SrPbZrTiO6 in I-4 / DFT (PBE) (remark: doubtful: the cell and its end members may not have kept one structure) / ΔE<sub>mix</sub> vs. I4/m Sr<sub>2</sub>ZrTiO<sub>6</sub> and I4/m Pb<sub>2</sub>ZrTiO<sub>6</sub>: -0.873 meV per atom